Computed values

According to ωB97X-D3(BJ), gaseous HfOI2⁺ (doublet, cation of: diiodooxohafnium) has a harmonic wavenumber of normal mode 1 of 6 in order of increasing frequency of 93 1/cm, a harmonic wavenumber of normal mode 2 of 6 in order of increasing frequency of 122 1/cm, a harmonic wavenumber of normal mode 3 of 6 in order of increasing frequency of 138 1/cm, a harmonic wavenumber of normal mode 4 of 6 in order of increasing frequency of 177 1/cm, a harmonic wavenumber of normal mode 5 of 6 in order of increasing frequency of 218 1/cm and a harmonic wavenumber of normal mode 6 of 6 in order of increasing frequency of 1019 1/cm.
At the rev-vdW-DF2 level, the band of the Si-O stretch of O bonded to Hf and Si (mixed with the Hf-O stretch of O bonded to Hf and Si; motion of the slab's own bonds; one mode per cell) at the reacting site before the step O-Hf(C5H5)(NMe2)2* → O-HfH(C5H5)(NMe2)* + MeN=CH2 (earlier: HfCp(NMe2)3 binds at O-H and loses NMe2 as HNMe2) on α-cristobalite SiO2(101) with 4.9 single silanols per nm² (1.6 nm² cell) (remark: such values missed their lab check in r2SCAN+rVV10) shows a wave number (harmonic) of 1022 1/cm.
According to PBEsol at r²SCAN's lattice, the N-N pair (Nᵢ–Nᵢ) in 4H-carborundum [P6₃mc, No. 186] (4H polytype, charge 0, C1 symmetry, local vibrational mode: the 3rd highest of 5 found about its light atoms) has a wave number within the harmonic approximation of 1063 1/cm.
According to GGA-PBEsol, the band of the antisymmetric Si-N stretch of NH bonded to two Si (one mode per cell) at the reacting site after the step N-H* + SiH2I2 → N-SiH2I* + HI on (0001) face of beta-Si₃N₄ carrying 6.0 NH₂ sites and 6.0 NH sites per nm² (cell covering 1.5 square nanometres) (remark: such values missed their lab check in r2SCAN+rVV10; the product may have lower forms) has a wave number (harmonic) of 970 1/cm.
According to r²SCAN+rVV10, the band of the Hf-Cl stretch of Cl bonded to Hf (2 modes per cell) at the reacting site after the step HfCl4 → HfCl3* + Cl* on bare Ge(100), with buckled dimers (p(2×2)) (1.3 nm² cell) (remark: the product may have lower forms) has an intensity-weighted centroid of the harmonic frequencies of 384 1/cm.
According to PBEsol at r²SCAN's lattice, C on O's site next to S on O's site in monoclinic HfO2 [P21/c] (charge +4, at a 3-fold site of O, C1 symmetry, local vibrational mode: the highest of 3, mainly a stretch of O-C) (remark: its lab check passed, but had no case like this) has a wave number within the harmonic approximation of 1302 1/cm.
According to rev-vdW-DF2, the band of the rock of GeH3 bonded to Ge (2 modes per cell) at the reacting site after the step GeH4(g) + Cl* → GeH3* + HCl(g) (at a surface Ge atom next to Si) on chlorine-terminated Si(001) 2×1 surface (cell covering 2.4 square nanometres) (remark: the product may have lower forms) has an intensity-weighted centroid of the harmonic frequencies of 459 1/cm.
At the ωB97X-D3(BJ) level, gaseous HNO (name: nitroxyl) shows a harmonic wavenumber of normal mode 1 of 3 in order of increasing frequency of 1587 1/cm, a harmonic wavenumber of normal mode 2 of 3 in order of increasing frequency of 1731 1/cm and a harmonic wavenumber of normal mode 3 of 3 in order of increasing frequency of 2952 1/cm.
At the HSE level, the Cl-H pair (Cl_S–Hᵢ) in 2H-molybdenum(IV) sulfide [P6₃/mmc, No. 194] (2H polytype, at the measured lattice, charge 0, Cs symmetry, local vibrational mode: the highest of 5, mainly a stretch of Mo-H) shows a wave number within the harmonic approximation of 2182 1/cm.
According to HSE06 at r²SCAN's lattice, C on O's site next to interstitial H in bixbyite In2O3 [Ia-3] (charge -1, C1 symmetry, local vibrational mode: the 2nd highest of 4, a bend or wag of H across its bond to C) has a wave number within the harmonic approximation of 909 1/cm.
At the ωB97X-D3(BJ) level, gaseous NbS2⁺ (singlet, cation of: niobium disulfide) shows a harmonic wavenumber of normal mode 1 of 3 in order of increasing frequency of 217 1/cm, a harmonic wavenumber of normal mode 2 of 3 in order of increasing frequency of 622 1/cm and a harmonic wavenumber of normal mode 3 of 3 in order of increasing frequency of 638 1/cm.
According to rev-vdW-DF2, the band of the bend of OH bonded to two Al and Hf (mixed with the bend of OH bonded to two Al; the highest in wavenumber of 3 such; one mode per cell) at the reacting site after the step O-H* + Hf(OMe)4 → O-Hf(OMe)3* + MeOH on hydroxylated α-Al₂O₃(0001) with a bridging OH density of 15.3 nm⁻² (cell covering 1.4 square nanometres) (remark: such values missed their lab check in r2SCAN+rVV10; the product may have lower forms) has a wave number (harmonic) of 987 1/cm.
At the GGA-PBEsol level, the band of the bend of NH bonded to three Al (the higher in wavenumber of 2 such; one mode per cell) at the reacting site before the step N-H* + Hf(NEtMe)4 → N-Hf(NEtMe)3* + HNEtMe on AlN(101̄0) fully covered with Al–NH₂ and N–H groups (one adsorbate per top-layer Al or N) (cell covering 0.9 square nanometres) shows a wave number (harmonic) of 996 1/cm.
At the r²SCAN level, interstitial H next to interstitial N in wurtzite GaN [P63mc] (charge 0, C1 symmetry, local vibrational mode: the 4th highest of 8, mainly a stretch of N-N) shows a wave number within the harmonic approximation of 1086 1/cm, a harmonic wavenumber after ¹⁴N → ¹⁵N isotopic substitution at the defect N atom of 1068 1/cm and a harmonic vibrational frequency with one ¹⁴N atom 1.02 Å from the defect's H replaced by ¹⁵N of 1068 1/cm.
According to RPBE at r²SCAN's lattice, the H-O pair (Hᵢ–Oᵢ) in monoclinic gallia (charge +1, at a 3-fold site of O, C1 symmetry, local vibrational mode: the 3rd highest of 4, mainly a stretch of O-O) (remark: its lab check passed, but had no case like this) has a vibrational wavenumber in the harmonic approximation using a cell with 80 sites and a single k point of 1016 1/cm.
According to ωB97X-D3(BJ), gaseous CoFCl⁻ (triplet, anion of: chlorofluorocobalt) has a harmonic wavenumber of normal mode 1 of 4 in order of increasing frequency of 130 1/cm, a harmonic wavenumber of normal mode 2 of 4 in order of increasing frequency of 132 1/cm, a harmonic wavenumber of normal mode 3 of 4 in order of increasing frequency of 326 1/cm and a harmonic wavenumber of normal mode 4 of 4 in order of increasing frequency of 548 1/cm.
At the HSE06 at r²SCAN's lattice level, the Al-O pair (Al_Ga–Oᵢ) in indium gallium zinc oxide [P2/m, No. 10] (Ga and Zn ordered in rows, charge +2, C1 symmetry, local vibrational mode: the highest of 5) (remark: its lab check passed, but had no case like this) shows a wave number within the harmonic approximation of 1012 1/cm.
According to rev-vdW-DF2, the band of the Si-H stretch of SiH bonded to two Ge and Si (mixed with the Si-H stretch of SiH bonded to three Ge; 2 modes per cell) at the reacting site before the step Si-H* + Hf(NMe2)4 → Si-Hf(NMe2)3* + HNMe2 on Si0.5Ge0.5(100)-(2×1), with one H on each dimer atom (1.2 nm² cell) (remark: one random arrangement of the alloy) has an intensity-weighted centroid of the harmonic frequencies of 2080 1/cm.
At the ωB97X-D3(BJ) level, gaseous NiOCl (name: chlorooxonickel) shows a harmonic wavenumber of normal mode 1 of 4 in order of increasing frequency of 114 1/cm, a harmonic wavenumber of normal mode 2 of 4 in order of increasing frequency of 122 1/cm, a harmonic wavenumber of normal mode 3 of 4 in order of increasing frequency of 355 1/cm and a harmonic wavenumber of normal mode 4 of 4 in order of increasing frequency of 472 1/cm.